At the HISS level, F on O's site next to interstitial H in α-Al2O3 (R-3c) (net spin 1 μB at charge +1 and 0 μB at charge 0) (remark: one charge is never the lowest (negative U); one vibration describes it poorly; such barriers missed their lab check, and real ones can be far lower) shows a classical capture barrier from the configuration-coordinate curves (electron capture at charge +1) of 0.91 eV, a Marcus capture barrier (electron capture at charge +1) of 0.24 eV, a classical capture barrier from the configuration-coordinate curves (hole capture at charge 0) of 0.35 eV and a Marcus capture barrier (hole capture at charge 0) of 0.19 eV.
According to DFT (r2SCAN), S at the O position in ordered Hf0.5Zr0.5O2 (Pc, monoclinic) (on the O site with 2 Hf + 1 Zr neighbours at a mean 2.11 Å, net spin 1 μB at charge +3 and 0 μB at charge +2, in a metastable form at charge +2) (remark: one charge is never the lowest (negative U); the host also self-traps holes; from an extrapolated curve; such barriers missed their lab check, and real ones can be far lower) has a classical capture barrier from the configuration-coordinate curves (hole capture at charge +2) of 0.23 eV and a Marcus capture barrier (hole capture at charge +2) of 0.26 eV.
At the DD-r²SCAN level, N on O's site next to Si on Ga's site in InGaZnO4 (P2/m) (with its cations ordered, on the O site with 2 Ga + 2 Zn neighbours at a mean 2.03 Å, net spin 1 μB at charge +3 and 0 μB at charge +2) (remark: the pair isn't bound at some charges; the carrier changes its orbital on the way; such barriers missed their lab check, and real ones can be far lower) shows a classical capture barrier from the configuration-coordinate curves (electron capture at charge +3) of 0.20 eV, a Marcus capture barrier (electron capture at charge +3) of 0.17 eV and a Marcus capture barrier (hole capture at charge +2) of 0.03 eV.
According to hybrid DFT (HSE06), a pair made of interstitial F and a Si-on-C antisite in 4H-SiC (P63mc, hexagonal) (on the quasi-cubic site of C, net spin 1 μB at charge +2 and 0 μB at charge +1, in a metastable form at charge +1) (remark: one charge is never the lowest (negative U); the carrier changes its orbital on the way; from an extrapolated curve; such barriers missed their lab check, and real ones can be far lower) has a classical capture barrier from the configuration-coordinate curves (electron capture at charge +2) of 0.99 eV and a classical capture barrier from the configuration-coordinate curves (hole capture at charge +1) of 0.05 eV.
According to DFT (r2SCAN), Ag on Si's site in alpha-quartz SiO2 (P3221) (net spin 1 μB at charge 0 and 0 μB at charge -1) (remark: a lower electronic state was found; from an extrapolated curve; such barriers missed their lab check, and real ones can be far lower) has a classical capture barrier from the configuration-coordinate curves (hole capture at charge -1) of 0.32 eV.
At the DD-r²SCAN level, F at the O position in cubic Y2O3 (net spin 1 μB at charge 0 and 0 μB at charge -1, in a metastable form at charge -1) (remark: a lower electronic state was found; such barriers missed their lab check, and real ones can be far lower) shows a classical capture barrier from the configuration-coordinate curves (electron capture at charge 0) of 0.05 eV and a Marcus capture barrier (electron capture at charge 0) of 0.05 eV.
At the HISS level, a pair made of interstitial H and Ti at the Hf position in monoclinic HfO2 (net spin 1 μB at charge -2 and 2 μB at charge -3) (remark: the pair isn't bound at some charges; such barriers missed their lab check, and real ones can be far lower) shows a classical capture barrier from the configuration-coordinate curves (electron capture at charge -2) of 0.08 eV and a Marcus capture barrier (electron capture at charge -2) of 0.08 eV.
At the HISS level, Ba at the Zr position in monoclinic ZrO2 (net spin 1 μB at charge +1 and 0 μB at charge 0) (remark: the same atoms are lower as another defect; the host also self-traps holes; such barriers missed their lab check, and real ones can be far lower) shows a classical capture barrier from the configuration-coordinate curves (hole capture at charge 0) of 0.01 eV and a Marcus capture barrier (hole capture at charge 0) of 0.01 eV.
At the HISS level, a vacant Sc site in cubic Sc2O3 (on the Sc site with 6 O neighbours at a mean 2.12 Å, net spin 1 μB at charge -2 and 0 μB at charge -3) (remark: one charge is never the lowest (negative U); from an extrapolated curve; such barriers missed their lab check, and real ones can be far lower) shows a classical capture barrier from the configuration-coordinate curves (hole capture at charge -3) of 0.10 eV.
At the hybrid DFT (HSE06) level, Tc at the Ti position in rutile (TiO2) (net spin 1 μB at charge +2 and 2 μB at charge +1) (remark: depends on the cell's size; from an extrapolated curve; such barriers missed their lab check, and real ones can be far lower) shows a classical capture barrier from the configuration-coordinate curves (electron capture at charge +2) of 0.41 eV.
According to hybrid DFT (HSE06), Sc on Al's site next to a vacancy of Al in wurtzite AlN (P63mc) (net spin 3 μB at charge 0 and 2 μB at charge -1) (remark: the spin is unsure; such barriers missed their lab check, and real ones can be far lower) has a classical capture barrier from the configuration-coordinate curves (hole capture at charge -1) of 1.01 eV and a Marcus capture barrier (hole capture at charge -1) of 0.47 eV.
According to HISS, a pair made of Sc at the Ga position and Li at the Ga position in GaN (net spin 1 μB at charge -1 and 0 μB at charge -2) (remark: from an extrapolated curve; such barriers missed their lab check, and real ones can be far lower) has a classical capture barrier from the configuration-coordinate curves (hole capture at charge -2) of 0.23 eV.
At the DFT (r2SCAN) level, Ir at the Ga position in GaAs (net spin 0 μB at charge +2 and 1 μB at charge +1) (remark: from an extrapolated curve; such barriers missed their lab check, and real ones can be far lower) shows a classical capture barrier from the configuration-coordinate curves (electron capture at charge +2) of 1.21 eV.
At the DD-r²SCAN level, Fe on B's site in BN (F-43m) (net spin 0 μB at charge +1 and 1 μB at charge 0, in a metastable form at charge 0) (remark: a lower electronic state was found; such barriers missed their lab check, and real ones can be far lower) shows a classical capture barrier from the configuration-coordinate curves (hole capture at charge 0) of 1.29 eV and a Marcus capture barrier (hole capture at charge 0) of 1.00 eV.
At the DD-r²SCAN level, B on Si's site next to interstitial Si in diamond cubic Si (Fd-3m) (net spin 1 μB at charge 0 and 0 μB at charge -1) (remark: one charge is never the lowest (negative U); from an extrapolated curve; such barriers missed their lab check, and real ones can be far lower) shows a classical capture barrier from the configuration-coordinate curves (hole capture at charge -1) of 0.37 eV.
According to DFT (r2SCAN), a pair made of an O interstitial and interstitial H in bixbyite In2O3 (net spin 1 μB at charge 0 and 0 μB at charge -1) (remark: one charge is never the lowest (negative U); the host also self-traps holes; from an extrapolated curve; such barriers missed their lab check, and real ones can be far lower) has a classical capture barrier from the configuration-coordinate curves (hole capture at charge -1) of 0.01 eV and a Marcus capture barrier (hole capture at charge -1) of 0.00 eV.
At the HISS level, Ni at the Ga position in GaP (net spin 3 μB at charge 0 and 2 μB at charge -1) (remark: the carrier changes its orbital on the way; a real capture probably passes through an excited state; from an extrapolated curve; such barriers missed their lab check, and real ones can be far lower) shows a classical capture barrier from the configuration-coordinate curves (hole capture at charge -1) of 0.01 eV.
According to DD-r²SCAN, a pair made of interstitial O and P at the Si position in β-Si3N4 (net spin 1 μB at charge 0 and 0 μB at charge -1) (remark: it has rearranged away from the named sites; from an extrapolated curve; such barriers missed their lab check, and real ones can be far lower) has a classical capture barrier from the configuration-coordinate curves (hole capture at charge -1) of 0.57 eV.